First-principles data

ZrMnAu4 (C2/m)
functional: DFT-PBEsol
longitudinal sound velocity v_l (polycrystalline): 3.795 km s⁻¹
transverse elastic wave velocity in the polycrystal: 1.757 km s⁻¹
Debye temperature from elastic wave velocities: 227.9 K

HfRuCoGa (F-43m)
functional: hybrid DFT (HSE06)
longitudinal sound velocity v_l (polycrystalline): 5.572 km s⁻¹
transverse elastic wave velocity in the polycrystal: 3.189 km s⁻¹
Debye temperature from elastic wave velocities: 435.1 K

ordered Sr0.25Ca0.75Se2 (P2, No. 3)
functional: DFT-PBEsol
longitudinal sound velocity v_l (polycrystalline): 3.970 km s⁻¹
transverse elastic wave velocity in the polycrystal: 2.104 km s⁻¹
Debye temperature from elastic wave velocities: 237.5 K

Cu8RhNi (P2/m, No. 10)
functional: DFT-PBEsol
longitudinal sound velocity v_l (polycrystalline): 5.349 km s⁻¹
transverse elastic wave velocity in the polycrystal: 2.660 km s⁻¹
Debye temperature from elastic wave velocities: 393.9 K